DFT results

Crystal; Symmetry; Method; Result
Y2ZnSn; P21/m; DFT (r2SCAN); "saturation magnetization 0.070 T; electron spin polarisation at εF 20 %"
CsRbRuF6; P312; DFT (r2SCAN); saturation magnetization 0.11 T
SrCa2Cu2Si2; R-3m; DFT (r2SCAN); "saturation magnetization 0.025 T; electron spin polarisation at εF 29 %"
Ni8Sn; I4/mmm; DFT (r2SCAN); "saturation magnetization 0.47 T; electron spin polarisation at εF -60 %"
CrNi3Pd12; P4/mmm; DFT (r2SCAN); "saturation magnetization 0.14 T; electron spin polarisation at εF -66 %"
LiCdPdF6; P42nm; DFT (r2SCAN); saturation magnetization 0.10 T
Y5Ni2Sn; I4/mcm; DFT (r2SCAN); "saturation magnetization 0.019 T; electron spin polarisation at εF -12 %"
Fr2CuMnS4; Fddd; r2SCAN+rVV10; saturation magnetization 0.10 T
BaMnP2Se8; P-3; r2SCAN+rVV10; "saturation magnetization 0.12 T; electron spin polarisation at εF 88 %"
Rb2CuVCl6; P-3m1; r2SCAN+U+rVV10; saturation magnetization 0.096 T
CaTiIr; P4/nmm; DFT (r2SCAN); "saturation magnetization 0.042 T; electron spin polarisation at εF 2 %"
Sr3PtI3; P21/m; r2SCAN+rVV10; "saturation magnetization 0.030 T; electron spin polarisation at εF -5 %"
MgPt2RhO6; Cmmm; DFT (r2SCAN); "saturation magnetization 0.039 T; electron spin polarisation at εF -88 %"
C6H14CuN4O12; P-1; r2SCAN+rVV10; saturation magnetization 0.037 T
Li4Mn3NbS8; R-3m; DFT (r2SCAN); "saturation magnetization 0.60 T; electron spin polarisation at εF 100 %"
Cs2SrU3S8; R3m; r2SCAN+rVV10; saturation magnetization 0.14 T